First-principles data

* IrP2 in P21/c: SevenNet-l3i5 (machine-learned potential) volume 15 Å^3/atom
* La₂InGe in Amm2: r2SCAN lattice parameter a 4.321 Å, unit-cell parameter b 4.722 Å, length of lattice vector c 11.77 Å
* InSb2 in P6/mmm: r2SCAN (remark: doubtful: the k-mesh, or the interpolation on it, may be too coarse) lattice parameter a 5.572 Å, length of lattice vector c 3.115 Å
* Rb₂PdH₄ in I4/mmm: HSE06 elastic tensor component C44 5.79 GPa, polycrystalline Poisson's ratio ν (Hill average) 0.292, longitudinal wave speed c_L in a polycrystal 2.692 km s⁻¹, polycrystalline shear wave velocity 1.460 km s⁻¹, Debye temperature from elastic constants 173.8 K
* MoMnGaC in P-3m1, Sn substituting for Ga, 1 in 8: PBEsol+DMFT maximum dynamically screened moment of a d shell in the paramagnetic state 1.883 μB, max. d-shell μ_inst 2.554 μB
* Cd₃ZnTeSe₃ in Cm: HSE06 (remark: doubtful: it includes the strain energy of another functional's geometry) formation energy referenced to the I4̄2m phases of Cd₃ZnTe₄ and Cd₃ZnSe₄ 9.097 meV atom⁻¹
* Bi₄Si₃O₁₂ in I4̄3d, Cd_Si center, 1 in 6: HSE06 (remark: doubtful: it includes the strain energy of another functional's geometry) substitution energy E_sub 10.6 eV
* Hf₄CN₃ in P3̄m1, (101̄0) facet, 10.9 Å film: r2SCAN surface energy 2.4 J m-2
* Nb₂WMo₄ in R3m, Ta_Nb center (site 1 of 2), 1 in 8: r2SCAN lattice parameter a 4.511 Å, length of lattice vector c 19.37 Å, avg. dopant–NN distance (14 neighbors) 2.947 Å, relative change in mean atomic volume -0.011 %
* Zn₆SeTe₅ in Pm, neutral Zn_Te center (site 5 of 5), 24-atom cell: HSE06 theoretical widest band gap in the vicinity of the Fermi level 0.519 eV, theoretical occupied-unoccupied gap 0.000 eV
* W3RhB3 in Cmcm, neutral W vacancy (15-fold site), 42-atom cell, from the pure elements: r2SCAN E_form 2.6 eV
* Fe₅B₂Si in I4/mcm, Mn_Si center, 1 in 4: MACE-MPA-0 (machine-learned potential) substitution energy E_sub 1.8 eV
* Sc2SbSe in P-6m2: PBEsol Debye temperature from elastic constants 341.0 K
* Po in R-3m, neutral C interstitial, 32-atom cell: TM DOS within ~0.4 eV of E_F 0.611 states/eV per atom
* Mo₂Se₃Te in P2/m, 2D slab, 3 layers: EV93 (remark: doubtful) CBM depth below vacuum 3.7 eV
* Pt3TeSe5 in R3, sheet, 1 layer: PET-OMat-S (machine-learned potential) (remark: doubtful: it includes the strain energy of another functional's geometry) E_f -0.4 eV atom⁻¹
* MgBeZnTe3 in P3m1, (11-20) surface, 6.4 Å film: r²SCAN+D3(BJ) CBM depth below vacuum 3.6 eV
* NbRh₂Al in P4/mmm, (110) facet, 8.1 Å film: LDA work function φ 4.8 eV
* BaSr3Cu2As2O2 in Pm: MACE-MPA-0 (machine-learned potential) bulk modulus B_0 53 GPa
* TiFePt₁₄ in P4/mmm: BEEF-vdW DOS within ~0.4 eV of E_F 1.071 states/eV per atom, near-E_F spin polarization -4.14 %, maximum local spin moment 3.212 μB
* HfZrTi₆N₈ in Fmmm: PET-OMat-S (machine-learned potential) polycrystalline shear modulus in the Voigt-Reuss-Hill approximation 146.2 GPa, polycrystalline Young's modulus (Hill) 367.9 GPa, highest Γ-point phonon frequency of the simulation cell 667.0 cm-1, formation energy referenced to the Pmmm phases of HfTi₃N₄ and ZrTi₃N₄ -0.123 meV atom⁻¹, polycrystalline Poisson's ratio ν (Hill average) 0.259, longitudinal wave speed c_L in a polycrystal 8.152 km s⁻¹
* BaTl₂Cr₂O₈ in R3̄m, neutral V_O center (2-fold site), 26-atom cell, from the pure elements: HSE06 (remark: doubtful: it includes the strain energy of another functional's geometry) E_form 2.9 eV
* Sc₅Co₄Sn in P4/mmm: PBEsol lattice parameter a 3.064 Å, length of lattice vector c 17.06 Å, D_calc 6.005 g cm⁻³, average distance from each atom to its closest neighbor 2.699 Å, shortest interatomic distance 2.651 Å
* orthorhombic MnCoGe: PET-OMat-S (machine-learned potential) volume 13 Å^3/atom